First-principles data

Calculations on Ruddlesden–Popper Zr$_2$Ba$_3$O$_7$ with harmonic phonons in HSE06 (as a correction to r²SCAN's) yield a HSE06-calculated single-axis √⟨u²⟩ of Zr at T = 298 K of 0.058 Å and a HSE06 Zr-projected mean phonon frequency of 234 cm-1.